Calculated properties

When KNa2AcBi2Se6 [C2/m] is calculated with r²SCAN+rVV10, the modulus of elasticity in shear is 21 GPa and the elastic modulus is 53 GPa.
We ran r²SCAN+U on FeScO3 [P63cm] and found that its modulus of elasticity in shear is 80 GPa and its elastic modulus is 211 GPa.
When Ca2PbSnPo3Te [Pmmm] is calculated with r²SCAN+rVV10, the modulus of elasticity in shear is 24 GPa and the elastic modulus is 60 GPa.
We ran r2SCAN on TaFe4Si [Cmc21] and found that its modulus of elasticity in shear is 109 GPa and its elastic modulus is 278 GPa.
When BCN [Imm2, No. 44] is calculated with r2SCAN, the modulus of elasticity in shear is 442 GPa and the elastic modulus is 971 GPa.
When SrLaFe3O7 [P21, No. 4] is calculated with r²SCAN+U, the modulus of elasticity in shear is 36 GPa and the elastic modulus is 97 GPa.
When Sr3Co2O6 [C2/m, No. 12] is calculated with r²SCAN+U, the modulus of elasticity in shear is 56 GPa and the elastic modulus is 145 GPa.
When Y3HfPt4PbBi3 [P-42m, No. 111] is calculated with r2SCAN, the modulus of elasticity in shear is 48 GPa and the elastic modulus is 124 GPa.
We ran r2SCAN on FeCu [P4/mmm] and found that its modulus of elasticity in shear is 70 GPa and its elastic modulus is 183 GPa.
When Cs2TlGaO4 [I-4, No. 82] is calculated with r2SCAN, the modulus of elasticity in shear is 20 GPa and the elastic modulus is 53 GPa.
When Co7Si [Fmm2, No. 42] is calculated with r2SCAN, the modulus of elasticity in shear is 49 GPa and the elastic modulus is 137 GPa.
When FeSb2 [Pnnm, No. 58] is calculated with r2SCAN, the modulus of elasticity in shear is 59 GPa and the elastic modulus is 141 GPa.
We ran PBEsol on ZnBe3Mo4N8 [Pm, No. 6] and found that its modulus of elasticity in shear is 146 GPa and its elastic modulus is 373 GPa.
When ThTe2I2 [C2/m, No. 12] is calculated with r²SCAN+rVV10, the modulus of elasticity in shear is 10 GPa and the elastic modulus is 25 GPa.
We ran r²SCAN+U on AgCuF3 [P-1, No. 2] and found that its modulus of elasticity in shear is 19 GPa and its elastic modulus is 53 GPa.
We ran r2SCAN on NaHF2 [R-3m, No. 166] and found that its modulus of elasticity in shear is 10 GPa and its elastic modulus is 28 GPa.